Simulation summary

NiB [Cmcm], axes a < c < b; RPBE; unit cell dimension a 2.974 Å; unit-cell parameter b 7.411 Å; unit-cell edge length c 3.000 Å; vs experimental value: a = 2.93 Å (oC8, on the paper's own axes)
gaseous C2F5CN, name: pentafluoropropionitrile; binary-encounter-Bethe (BEB) theory on Hartree-Fock orbitals with an ωB97M-V threshold (remark: its ionization threshold is unsure); maximum total EI cross section 9.62 Å²
cluster of 3 Co atoms on TiN(111) where the next N layer is replaced in full by F; r2SCAN+rVV10 (remark: an idealized termination; this method missed its lab check; reactions weren't searched for, so a lower one may exist); relative energy of the surface-bond-cleaving geometry versus the lowest-lying intact geometry -2.58 eV
clean InP(001)-(2×4) with surface heterodimers, reaction Al(CH3)3(g) → Al(CH3)2* + CH3* (dissociative adsorption; Al(CH3)2 goes to the P atom and CH3 to the In atom) at the two atoms of one dimer (bare In and bare P), 2.77 nm² cell; r2SCAN+rVV10 (remark: this method missed its lab check on barriers); ΔE‡ (from the adsorbed state) 0.10 eV; transition-state energy relative to the separated reactants -1.07 eV; Ea,rev 0.00 eV